First-principles data

At the PBEsol level, Ga2SiS [I-42d] shows a min. optical phonon freq. at Γ (imag. as negative) of 78.79 cm⁻¹.
According to r2SCAN, Ti at the Si position in tantalum disilicide (TaSi2) [P3212] (sublattice concentration 1/18) has a lattice parameter a of 4.783 Å, a unit-cell parameter c of 6.633 Å, a ⟨dNN⟩ (dopant site, 14-fold coordination) of 2.863 Å and a ΔV/V (per-atom volumes) of 1.344 %.
At the SCAN+rVV10 level, the (100) facet of barium magnesium arsenide (Ba2MgAs2) [Cmc21] (4.5 Å thick film) (remark: doubtful: it includes the strain energy of another functional's geometry) shows a surface energy σ of 0.7 J m-2.
At the TM level, a neutral Ge vacancy (site 4 of 6) in Sn3Ge7Si2 [C2] (36-atom cell) shows an electronic density of states near the Fermi level (within about 0.4 eV) of 0.178 states/eV per atom.
According to GW (G0W0@r²SCAN), Rb5CuO2Te [P4/mmm] has a median optical transition energy of 7.029 eV.
At the vdW-DF-cx level, W at the Ta position (site 1 of 3) in hafnium tantalum carbide (Hf2Ta5C7) [R-3m] (20% W substitution) shows an electronic density of states near the Fermi level (within about 0.4 eV) of 0.289 states/eV per atom.
At the TASK level, the Li-Ta-Co-Al compound LiTaCoAl [F-43m] shows an effective mass of electrons of 0.65 m₀.
At the HISS level, a sheet of In3SeF7 [P3m1] (2 ML) shows a theoretical minimum vertical band gap of 4.571 eV.